First-principles data

interstitial H at the coincidence interface of Al-terminated θ-CuAl2(001) with Ti(0001) (area per solute 1.08 nm², surface cell ratio 3:15, relative rotation 15°, residual Ti strain 0.1% / -3.6%) was studied in r2SCAN (remark: not checked against measurements; an idealized interface, with no sites tried inside the Ti; the partner has distorted; the host has moments that may be an artifact; the interface was relaxed in a higher electronic state; the conductor would break within itself first), where its free-surface segregation energy from an interstitial site in bulk CuAl2 (negative if bound) (solute on the CuAl2 fracture surface) equals -0.78 eV.
interstitial F at the coincidence interface of Al-terminated θ-CuAl2(001) with two sheets of graphene (area per solute 1.08 nm², commensurate at 3:20 surface cells, twist angle of 15°, in-plane strains of 3.5% and -0.4% in the graphene) was studied in r2SCAN+rVV10 (remark: not checked against measurements; an idealized interface, with no sites tried inside the graphene), where its free-surface segregation energy from an interstitial site in bulk CuAl2 (negative if bound) (solute on the graphene fracture surface) equals 2.27 eV.
interstitial H at the metastable form of the coincidence interface of Al-terminated θ-CuAl2(001) with N-terminated WC-type TaN(0001) (1 solute per 1.08 nm², 3:15 surface unit cell match, twist angle 15°, TaN strain 0.1% and -3.7%) was studied in r2SCAN (remark: not checked against measurements; an idealized interface, with no sites tried inside the TaN; the clean interface may be only metastable; a lower structure may exist; the fracture surfaces are metastable; the conductor would break within itself first), where its free-surface segregation energy from an interstitial site in bulk CuAl2 (negative if bound) (solute on the TaN fracture surface) equals -1.63 eV.